First-principles data

compound, symmetry, system, method, remark, result
orthorhombic ordered Ga0.6Al0.4P0.8Sb0.2, Imm2, +1.5% biaxial strain in the (001) plane, PET-OMAD-S (machine-learned potential), -, strain energy E_s 3.149 meV per atom; average in-plane stress (tensile positive) 1.521 GPa
orthorhombic SnSr3Te4, Pmm2, "+2% uniaxial strain along [001], other dimensions held", r2SCAN, -, strain energy E_s 2.439 meV per atom; longitudinal stress in uniaxial tension (+) or compression (−) 1.081 GPa
monoclinic TiSb3P, Pm, +1% uniaxial strain along [010], PET-OMAD-S (machine-learned potential), -, strain energy E_s 0.374 meV per atom; longitudinal stress in uniaxial tension (+) or compression (−) 0.535 GPa
hexagonal La2O2S, P-3m1, +1.5% biaxial strain in the (0001) plane, r2SCAN, -, strain energy E_s 4.684 meV per atom; average in-plane stress (tensile positive) 2.568 GPa
SrCuO2, Cmcm, +2% uniaxial strain along [010], MACE-MPA-0 (machine-learned potential), -, strain energy E_s 2.112 meV per atom; longitudinal stress in uniaxial tension (+) or compression (−) 2.470 GPa
hexagonal BiPbRb, P63mc, +1% biaxial strain in the (11-20) plane, N12, -, strain energy E_s 0.641 meV per atom; average in-plane stress (tensile positive) 0.269 GPa
hexagonal AlZnLa, P63mc, +2.25% shear strain between [11-20] and [1-100], PBEsol, -, strain energy E_s 1.503 meV per atom; shear stress τ 0.927 GPa
trigonal ordered Mg0.2Hg0.8S, P3m1, "-3% uniaxial strain along [1-100], other dimensions held", r2SCAN, -, strain energy E_s 5.948 meV per atom; longitudinal stress in uniaxial tension (+) or compression (−) -2.455 GPa
hexagonal AuBaP, P-6m2, +1.5% uniaxial strain along [0001], SevenNet-0 (machine-learned potential), -, strain energy E_s 0.970 meV per atom; longitudinal stress in uniaxial tension (+) or compression (−) 0.767 GPa
trigonal ordered CdSe0.5Te0.5, P3m1, +1% biaxial strain in the (11-20) plane, PET-OMAD-S (machine-learned potential), -, strain energy E_s 1.216 meV per atom; average in-plane stress (tensile positive) 0.639 GPa
CoNi5O8, F-43m, -2% biaxial strain in the (111) plane, CHGNet 0.3.0 (machine-learned potential), -, strain energy E_s 3.274 meV per atom; average in-plane stress (tensile positive) -2.936 GPa
monoclinic CrW3O12, Cm, +2% biaxial strain in the (001) plane, PBEsol, -, strain energy E_s 4.497 meV per atom; average in-plane stress (tensile positive) 3.329 GPa
Pr2Fe2O3Se2, I4/mmm, -1.5% biaxial strain in the (001) plane, PET-OMat-S (machine-learned potential), -, strain energy E_s 5.032 meV per atom; average in-plane stress (tensile positive) -3.038 GPa
α-CF4, C2/c, +1.5% biaxial strain in the (001) plane, MACE-MPA-0+D3(BJ) (machine-learned potential), -, strain energy E_s 0.063 meV per atom; average in-plane stress (tensile positive) -0.025 GPa
rhombohedral Cr9W4, R-3m, -2.4% biaxial strain in the (0001) plane, MACE-MPA-0 (machine-learned potential), -, strain energy E_s 18.55 meV per atom; average in-plane stress (tensile positive) -9.960 GPa
phi-In2Ag, -, +1.5% uniaxial strain along [001], r2SCAN, "doubtful: the k-mesh, or the interpolation on it, may be too coarse", strain energy E_s 1.023 meV per atom; longitudinal stress in uniaxial tension (+) or compression (−) 0.996 GPa
rhombohedral BeNaKGeCl6, R3, +1% biaxial strain in the (0001) plane, PET-OMat-S+D3(BJ) (machine-learned potential), -, strain energy E_s 0.379 meV per atom; average in-plane stress (tensile positive) 0.215 GPa
monoclinic Y5Ge2O12, C2/m, -1.2% uniaxial strain along [100], MACE-MPA-0 (machine-learned potential), -, strain energy E_s 1.069 meV per atom; longitudinal stress in uniaxial tension (+) or compression (−) -2.130 GPa
CdSe, P42/mnm, +4.5% biaxial strain in the (100) plane, PBEsol, doubtful: two programs disagree under PBEsol, strain energy E_s 18.25 meV per atom
monoclinic HfS2Br2, C2/m, +3% biaxial strain in the (001) plane, rev-vdW-DF2, doubtful: two programs disagree under rev-vdW-DF2, strain energy E_s 12.06 meV per atom
orthorhombic CuNpCsS3, Cmcm, +1% uniaxial strain along [010], CHGNet 0.3.0 (machine-learned potential), -, strain energy E_s 0.144 meV per atom; longitudinal stress in uniaxial tension (+) or compression (−) 0.181 GPa
Zn2Ge2PAs3, P1, "+2% uniaxial strain along [100], other dimensions held", r2SCAN, -, strain energy E_s 3.557 meV per atom; longitudinal stress in uniaxial tension (+) or compression (−) 2.601 GPa
tetragonal NiPt2Fe, P4/mmm, +6.75% shear strain between [110] and [001], EAM (force field), -, strain energy E_s 15.88 meV per atom; shear stress τ 5.950 GPa
Pt9AuSn2, P4/mmm, +1% biaxial strain in the (001) plane, PET-OMat-S (machine-learned potential), -, strain energy E_s 1.274 meV per atom; average in-plane stress (tensile positive) 1.193 GPa
orthorhombic Ti2BN, Cmcm, +3% uniaxial strain along [010], PET-OMat-S (machine-learned potential), -, strain energy E_s 8.663 meV per atom; longitudinal stress in uniaxial tension (+) or compression (−) 8.556 GPa
monoclinic C4H10Cl2N10Zn, C2/c, "+3.6% biaxial strain in the (001) plane, other dimensions held", PET-MAD-S 1.6+D3(BJ) (machine-learned potential), -, strain energy E_s 2.174 meV per atom; average in-plane stress (tensile positive) 0.772 GPa
CuAgGeS3, Cm, -2.25% biaxial strain in the (001) plane, SevenNet-l3i5 (machine-learned potential), -, strain energy E_s 4.608 meV per atom; average in-plane stress (tensile positive) -1.583 GPa
monoclinic ordered Cs0.5Rb0.5KPtTe2, C2, -0.5% biaxial strain in the (010) plane, PBEsol, -, strain energy E_s 0.353 meV per atom; average in-plane stress (tensile positive) -0.336 GPa
trigonal La2GeBr2, P-3m1, +2.25% shear strain between [1-100] and [11-20], rev-vdW-DF2, -, strain energy E_s 1.130 meV per atom; shear stress τ 0.497 GPa
rhombohedral AlB3As4, R3m, "+3% uniaxial strain along [1-100], other dimensions held", MACE-MPA-0 (machine-learned potential), -, strain energy E_s 6.633 meV per atom; longitudinal stress in uniaxial tension (+) or compression (−) 4.294 GPa
tetragonal Rh4TiMg3, P4/mmm, +3.6% uniaxial strain along [001], PET-OMAD-S (machine-learned potential), -, strain energy E_s 7.771 meV per atom; longitudinal stress in uniaxial tension (+) or compression (−) 4.670 GPa
trigonal SnPb5Se6, P-3m1, +1% biaxial strain in the (11-20) plane, SevenNet-0 (machine-learned potential), -, strain energy E_s 1.238 meV per atom; average in-plane stress (tensile positive) 0.656 GPa